Computed values

DFT-PBE gives TiAgNiAl in P4mm (at the lattice parameters of TiRuNiAl) a density of states within about 0.2 eV of the Fermi energy of 0.667 states/eV per atom and an average Fermi velocity of 3.135 10⁵ m/s.